DFT results

One impact of a neutral 5 eV Cl atom on rearranged form of amorphous SiO2 with F (incident along the normal, aimed at a point 0.1 Å from the highest Si atom, on a line that passes 0.89 Å from F 0.8 Å above the top and 0.10 Å from Si 0.4 Å below the top, slab at 0 K, depths below the host's highest atom, negative above it) was studied in r2SCAN molecular dynamics (remark: one trajectory, not a mean; a learned potential made the glass), where its slab kinetic energy at 112.4 fs equals 1.76 eV, its slab kinetic energy at 154.3 fs equals 2.22 eV, its slab kinetic energy at 190.3 fs equals 2.10 eV, its slab kinetic energy at 217.3 fs equals 1.68 eV and its slab kinetic energy at 259.3 fs equals 1.69 eV.
Within r²SCAN, an O atom (neighbours Ga at 1.92 Å (which has 4 O), In at 2.04 Å (5 O), In at 2.08 Å (4 O); 2.49 Å from the defect) at an O vacancy holding one H (charge -1; as H on metal; the missing O was bonded to 1 In, 1 Ga and 2 Zn; nearest metals Zn at 1.7 Å, Ga at 2.0 Å, Zn at 2.3 Å, In at 2.5 Å and Zn at 3.2 Å) in InGaZnO₄ in a low-density amorphous state at 4.75 g/cm³ (remark: such values missed their lab check; a learned potential made the glass; it may ionize in a larger cell; metals trap two of the electrons, and in HSE06 such forms are almost never as stable as charge +1) is found to have a NQCC C_Q for ¹⁷O of 5.32 MHz and an EFG asymmetry parameter η of 0.19.